Within r2SCAN, W₂TiCN₂ (Amm2, #38) is found to have a density of states within about 0.2 eV of the Fermi level of 0.051 states/eV per atom.
Y2CrN (R-3m) was studied in HSE12s, where its density of states within about 0.2 eV of the Fermi level equals 0.345 states/eV per atom, its spin polarisation near the Fermi level equals 18.03 %, its shear modulus (Hill average) equals 41.15 GPa, its Young's modulus (Hill average) equals 102.5 GPa, its elastic constant C11 equals 168.4 GPa and its elastic constant C12 equals 43.78 GPa.